Calculated properties

According to HSE, Nb2Al3Pt3 (Pmmn) has a bulk modulus B0 of 187 GPa.

At the r²SCAN level, elpasolite K2NaCuF6 shows a max. atomic spin moment ms of 1.160 μ_B.

At the r²SCAN level, Au substituting for Ti in TiS2 (I41/amd, tetragonal) (1 in 8) (remark: doubtful: it includes the strain energy of another functional's geometry) shows a ΔE_sub of 5.83 eV.

According to SevenNet-0 (machine-learned potential), a neutral Nb interstitial in LiBa5Nb4O15 (R-3m, rhombohedral) (25-atom cell, from the pure elements) has an E_f of 3.63 eV.

At the DD-r2SCANH level, Bi substituting for Se (site 1 of 2) in MgGaAlSe2Te2 (P1, triclinic) (1 in 10) shows a theoretical width of the largest electronic gap close to EF of 1.637 eV, a theoretical energy gap between occupied and unoccupied states of 1.637 eV, a total spin magnetic moment of the cell of 1 μ_B and a max. atomic spin moment ms of 0.324 μ_B.

At the r²SCAN level, RuCo4Cu4 (I4/mmm) shows a volume per atom of 11.6 Å³/atom.

At the HSE level, the (100) facet of V5Mo7 (C2/m, monoclinic) (19.4 Å film) (remark: doubtful: it includes the strain energy of another functional's geometry) shows a surface energy γ of 3.16 J/m².

According to LDA, As substituting for Te (site 1 of 2) in ordered CdSe0.6Te0.4 (Cm, monoclinic) (1 in 6) (remark: doubtful: it includes the strain energy of another functional's geometry) has a ΔE_sub of 1.25 eV.

At the N12 level, the (001) surface of cubic CaZrF6 (Fm-3m) (12.8 Å film) (remark: doubtful: it includes the strain energy of another functional's geometry) shows a surface energy γ of 0.29 J/m².

At the AM05 level, ordered MgSe0.75S0.25 (Pm-3m, cubic) shows a volume per atom of 20.0 Å³/atom.

According to GGA-PBEsol, the (11-20) facet of rock-salt SnTe (Fm-3m, cubic) (13.3 Å film) has an avg. NN distance rNN of 2.984 Å, a separation of the film's two opposite outermost atomic planes of 11.25 Å and a closest atom–atom distance of 2.971 Å.

At the PET-MAD-S 1.6 (machine-learned potential) level, P substituting for S in ordered GaSe0.5S0.5 (R3m, rhombohedral) (1 in 7) (remark: doubtful: it includes the strain energy of another functional's geometry) shows a ΔE_sub of 1.45 eV.